Crystal  System  Functional  Remark  Result
β-Si3N4  O at the N position paired with the H interstitial, 3-fold Si-coordinated N site, mean distance 1.73 Å, total magnetic moment 0 μB for q = +2 and 1 μB for q = +1  DFT-r2SCAN  one charge is never the lowest (negative U); the pair isn't bound at some charges; this method missed its lab check  trap level E_t − E_v (+2/+1) 3.42 eV; trap depth E_c − E_t (+2/+1) 1.57 eV
supported Al cluster (6 atoms) on clean TiO2(110) in the rutile structure  most favorable adsorption geometry found, cluster unreacted with the surface  r2SCAN+rVV10  this method missed its lab check; an atom lies within the surface; a much lower form counts as reacted only by a slightly stretched bond; includes the cost of raising sunken adatoms to the surface; the intact adatom is only metastable; rests on an intact structure that is metastable against reacting with the surface; depends on the slab's thickness  island binding energy per atom with respect to well-separated adatoms (> 0 if bound) -1.16 eV
the reaction CH3CH2I* → CH2CH2I* + H* on Ru(0001) precovered with 1.3 dmbd per nm²  1.59 nm² cell, dmbd: 2,3-dimethylbutadiene  harmonic transition-state theory on r2SCAN+rVV10//rev-vdW-DF2  the same calculation in rev-vdW-DF2 missed its lab check on clean surfaces' barriers; may be too fast, as any rise to the separated fragments isn't counted; a reactant or product has no intact minimum; further bonds break past the saddle  log10 k_fwd (s⁻¹) at 200 °C 11.9; log10 k_fwd (s⁻¹) at 300 °C 12.1; log10 k_fwd (s⁻¹) at 400 °C 12.2
clean Pd(111) surface  O atom (bonded to C, and to Pd of the surface) of intact adsorbed Mo(CO)6, θ = 0.95 nm⁻²  r2SCAN on r2SCAN+rVV10 geometries  at best metastable, as a reacted form is lower  Q_Bader of O (ground state) -1.12 e; final-state Bader charge of O, including the core-hole charge -0.76 e; screening electrons gained by the adsorbate with the core hole (Bader count, which overstates charge transfer) 0.86